{"formula": "CoAl(110)/MnP-structured NiGe(011)", "xc": "r2SCAN+rVV10", "work of separation [J/m2]": 2.57, "metal–substrate work of adhesion W_a (not exceeding 2σ_metal) [J/m2]": 2.57, "equilibrium contact angle [deg]": 92, "interfacial separation [angstrom]": 1.82}